Calculated properties

Ti2TlC in P63/mmc was studied in HSE06+SOC, where its thermoelectric power of the undoped crystal parallel to the a axis at 300 K equals 9 uV/K.